DFT results

| crystal | symmetry | system | functional | remark | result | measured |
|---|---|---|---|---|---|---|
| La<sub>2</sub>Mg | I4/mmm, No. 139 | - | r2SCAN+rVV10 | - | volume per atom 32.7 A^3/atom | - |
| Al2B3P4As | R3m | - | SCAN | - | reciprocal of the direction-averaged inverse hole effective mass 0.404 mₑ | - |
| ordered Mg<sub>0.5</sub>Zn<sub>0.5</sub>Sc<sub>2</sub>Ag | R-3m, No. 166 | - | PET-OMat-S (machine-learned potential) | - | volume per atom 20.5 A^3/atom | - |
| C2H6Zn | P21/c | at 2 GPa | HSE06+D3 | - | calculated electronic band gap 5.37 eV | - |
| La3TaS7 | Cmcm | +1% biaxial strain in the (001) plane | PET-OMAD-S+D3(BJ) (machine-learned potential) | - | strain energy E<sub>s</sub> 1.536 meV atom⁻¹; mean biaxial stress (tension positive) 1.077 GPa | - |
| Ag<sub>3</sub>Pd<sub>3</sub>CaSr<sub>2</sub>Ba<sub>3</sub> | C2, No. 5 | biaxially strained by -2% in the (100) plane | r2SCAN meta-GGA | - | largest Ca–ligand distance in the first coordination shell 3.427 angstrom; lattice strain perpendicular to the (100) planes 1.541 % | - |
| TiMnF<sub>6</sub> | Fm-3m, No. 225 | - | HSE06 hybrid DFT | - | calculated electronic band gap 3.44 eV | - |
| WZnO<sub>4</sub> | P2/c, No. 13 | - | DD-r2SCANH | - | calculated electronic band gap 5.01 eV | - |
| ordered Ba<sub>0.75</sub>Ca<sub>0.25</sub>Se | P4/mmm, No. 123 | - | DFT-LDA | without LO-TO splitting | ω<sub>max</sub>(Γ) 197 cm⁻¹ | - |
| TiCaSeO<sub>6</sub> | P-31c, No. 163 | - | r2SCAN meta-GGA | - | crystal density 4.027 g/cm^3; average nearest-neighbor distance ⟨d<sub>NN</sub>⟩ 1.885 angstrom; unit cell dimension a 5.010 angstrom; cell parameter along the c axis 9.974 angstrom | - |
| HgCu<sub>2</sub>SiSeTe<sub>3</sub> | Cm, No. 8 | Cm-ordered, unlike-pair fraction 50% | GGA-PBEsol | - | volume per atom 26.2 A^3/atom | - |
| Al<sub>8</sub>Cu | I4/mmm, No. 139 | biaxially strained by -1% in the (001) plane | EAM (force field) | - | volume per atom 14.8 A^3/atom | - |
| C<sub>8</sub>H<sub>6</sub>O<sub>4</sub>S<sub>2</sub>W | P-1, No. 2 | under an applied pressure of 3 GPa | r2SCAN0 | - | calculated electronic band gap 3.12 eV | - |
| C10HgMn2O10 | P-1 | - | sX-LDA | - | calculated minimum direct energy gap 3.370 eV | - |
| CdMnPbF<sub>6</sub> | P312, No. 149 | constrained to the PbMnZnF<sub>6</sub> lattice | GGA-PBEsol | - | net spin moment 0.56 μB per atom | - |
| ordered ZnTe<sub>0.5</sub>Se<sub>0.5</sub> | P-4m2, No. 115 | - | LAK | - | calculated minimum direct energy gap 1.687 eV | ZnTe0.5Se0.5 (alloy, F-43m): band gap 2.3 eV |